Simulation summary

indium carbide In₂C₃ (C2/m, No. 12) / optPBE-vdW / cell volume per atom: 16.6 Å³ per atom
calcium lanthanum gallium silicide CaLaGaSi (Amm2, No. 38) / r²SCAN / formation energy per atom: -0.70 eV atom⁻¹